Calculated properties

(001)-oriented polar orthorhombic Hf₀.₅Zr₀.₅O₂ (space group Pca2_1) between short-circuited (110)-oriented chromium electrodes, 8 cation planes thick, ordered alloy, bcc Cr strained to fit the film, abrupt single-domain model, polarization counted from cubic fluorite, polarized from bottom to top, with one O moved from the film's outermost layer into the electrode at the top interface, one per 79 Å², neutral cell | PBEsol with a finer k-mesh on r²SCAN+rVV10 geometries (remark: the same calculation in r2SCAN+rVV10 missed its lab check; the electrode is strained by up to 5.4%) | energy change on moving that oxygen atom into the electrode 2.70 eV